When Ru(C5H5)2 adsorbed on the clean Ag(111) surface (coverage 0.87 per nm², intact) is calculated with r²SCAN+rVV10, the E_def(surface) is 0.01 eV, the adsorbate strain energy (distortion/interaction analysis) is 0.00 eV, the adsorbate-surface interaction energy E_int at the adsorbed geometry is -0.76 eV and the dispersion component of the adsorption energy from the nonlocal correlation functional is -0.50 eV.
When the recoil ejection of HfF3 from the surface of fluorinated monoclinic HfO2(001), with 7.6 bridging F per nm², then modified (added HF: 0.9 per nm²) (kick along the outward normal to the group HfF3 as a whole with ligands that it shared with its neighbours, which has 4 Hf-O and 2 F-Hf bonds to the surface and whose Hf lies 1.74 Å below the highest atom, 1.06 nm² cell at 0 K) is calculated with r²SCAN molecular dynamics (remark: not checked against measurements; may be off, as the trajectory didn't conserve energy well), the estimated asymptotic outward kinetic energy of HfF₃(OH) for an initial recoil energy of 11.89 eV is 0.04 eV.
When Ti(CH₃)Cl₃(ads) on Al₃Ti(110) with Al termination and a precoverage of 17.1 Al/nm² (1.4 nm² cell) is calculated with RPBE//rev-vdW-DF2 (remark: the same calculation in rev-vdW-DF2 missed its lab check on clean surfaces; the clean surface was searched harder than the layer; it binds differently on the clean surface), the change in adsorbate binding energy from the clean surface (positive = weakened, negative = strengthened) is 1.14 eV.
When an O atom (bonded to 3 In; 3.07 Å from the defect) at an O vacancy (charge +2; the missing O was bonded to 3 In; nearest metals In at 2.3 Å, In at 2.4 Å, In at 3.3 Å, In at 3.4 Å and In at 4.0 Å) in a-In₂O₃ is calculated with HSE06 on r²SCAN geometries (remark: such values missed their lab check; a learned potential made the glass; includes a lasting rearrangement of the glass), the NQCC C_Q for ¹⁷O is 4.43 MHz.